* dimer-reconstructed clean (100) surface of silicon, p(2×2) with buckled dimers, etch step CCl4(g) → CCl (on 3 Si) + 3 Cl (each on 1 Si), with the surface's Si-Si parted (CCl4 breaking its C-Cl bond), cell area 1.18 nm²: r2SCAN+rVV10 Cl-C separation at the saddle point (bond broken in the reaction) 2.19 Å, lower bound on the barrier's imaginary frequency along the reaction coordinate at the transition state 19 cm-1
* (111)-oriented copper with a clean surface, etch step CH3Cl(g) → CH3 (on 3 Cu) + Cl (on 3 Cu) (CH3Cl breaking its C-Cl bond), cell area 0.88 nm²: r2SCAN+rVV10 Cl-C separation at the saddle point (bond broken in the reaction) 2.32 Å, lower bound on the barrier's imaginary frequency along the reaction coordinate at the transition state 376 cm-1